{"formula": "WMoN2", "sg": "P3m1, #156", "xc": "PET-MAD-S 1.6 (machine-learned potential)", "elastic stiffness c44 [GPa]": 42.60, "polycrystalline Poisson's ratio ν (Hill average)": 0.377, "isotropic aggregate V_P [km s⁻¹]": 5.520, "transverse wave speed c_T in a polycrystalline solid [km s⁻¹]": 2.457, "Debye temperature derived from elastic moduli [K]": 362.1}
{"formula": "CoNiB2", "sg": "Pmn2_1, #31", "xc": "RPBE", "remark": "doubtful: it includes the strain energy of another functional's geometry", "formation energy [eV atom⁻¹]": -0.26}
{"formula": "Mo2S3Se", "sg": "Pmn2_1, #31", "case": "neutral selenium vacancy (V_Se), 24-atom host supercell, chemical potentials taken from the elemental phases", "xc": "LDA", "remark": "doubtful: it includes the strain energy of another functional's geometry", "E_f [eV]": 2.88}
{"formula": "Ni2GeSi", "sg": "P21/m", "xc": "MACE-MPA-0 (machine-learned potential)", "softest optical mode frequency at q = 0 (negative if unstable) [cm^-1]": 121.7}
{"formula": "AuSn3", "sg": "P4/mmm, #123", "case": "(110) facet, slab thickness = 6.3 Å", "xc": "LDA", "electron work function [eV]": 4.41}
{"formula": "HfSnO4", "sg": "P21/m", "case": "(010) surface, 6.9 Å film", "xc": "PBEsol", "mean NN distance [angstrom]": 1.989, "slab thickness between the outermost nuclei [angstrom]": 5.796, "smallest interatomic separation [angstrom]": 1.942}
{"formula": "In6Te3SeS2", "case": "2D sheet", "xc": "PBEsol", "E_mix (reference: In2TeSe and In2TeS sheets of the same type) [meV/atom]": -0.883}
{"formula": "MoSi", "sg": "P2_13, #198", "xc": "optB88-vdW", "density of states within about 0.4 eV of the Fermi energy [states/eV per atom]": 0.679}